We ran r2SCAN on a learned potential's paths on V_Sr migration in orthorhombic perovskite SrZrO3 in #62 (ion charge: 2, path: the easiest) and found that its migration energy barrier is 3.31 eV. When the (01-1) surface of In4Sn3O12 in P1 (ending in O over O, 2 O and O, from the bulk band edges) is calculated with r2SCAN, the CBM depth below vacuum is 5.41 eV. We ran r2SCAN+rVV10 with HSE06 band edges on As_Se in La4N2Se3 in #15 (8f site at (0.12, 0.13, 0.54)) and found that its unpaired electron number in the q = +1 state is 0.00, its unpaired electron number in the q = 0 state is 1 and its unpaired electron number in the q = -1 state is 0.00. When a (10-14)-oriented LaZnSn surface in #194 (terminated by Zn over Sn, Sn, Zn and 4 La) is calculated with r2SCAN, the average surface stress (fxx + fyy)/2 (positive in tension) is 0.9 N/m. When a (100)-oriented Y3Si6N11 surface in #100 (terminated by N over Si) is calculated with r2SCAN, the E_surf is 2.57 J m-2. We ran DD-RSH-CAM on Zr on Tb's site in Tb3Cu3Sb4 in I-43d (remark: further charges may be stable; 4f levels left out) and found that its (+/0) CTL above the VBM is 0.36 eV and its (+/0) CTL below the CBM is 0.00 eV. We ran r2SCAN+U on a random substitutional alloy of GdTi0.75Sc0.25O3 in #62 and found that its atomic volume is 12.0 Å^3/atom. When a (100)-oriented Sr2SnO4 surface in #138 (terminated by a half-occupied layer of O over O) is calculated with r2SCAN, the change in distance of the outermost O atoms from the slab midplane on relaxation is -0.37 Å. We ran r2SCAN+U on a (010)-oriented FeNbO4 surface in #12 (terminated by FeNbO4 over FeNbO4) and found that its height of occupied surface states above the valence-band maximum (VBM) is 0.21 eV and its average surface stress (fxx + fyy)/2 (positive in tension) is 1.8 N/m. When V_O in HfGe2O6 in #15 (Wyckoff site 8f, x = 0.13, y = 0.49, z = 0.95, optimal growth conditions for forming this defect) is calculated with r2SCAN with HSE06 band edges, the formation energy E_f of the defect with charge +2 for a Fermi level at the top of the valence band is -5.28 eV, the formation energy E_f of the defect with charge 0 for a Fermi level at the top of the valence band is 0.47 eV, the formation energy E_f of the defect with charge -1 for a Fermi level at the top of the valence band is 5.39 eV and the formation energy E_f of the defect with charge -2 for a Fermi level at the top of the valence band is 10.40 eV. When MnMo2O8 in #2 is calculated with r2SCAN+U+rVV10, the exfoliation energy (E_exf) is 18.7 meV/Å^2, the energy cost per atom of exfoliating a layer is 39 meV atom⁻¹, the IE (monolayer) is 9.05 eV, the electron affinity of the monolayer is 6.55 eV and the monolayer thickness excluding van der Waals radii is 5.32 Å. We ran r2SCAN on the (111) surface of B2 YRh in Pm-3m (ending in half a plane of Rh over Y) and found that its electron work function is 3.29 eV.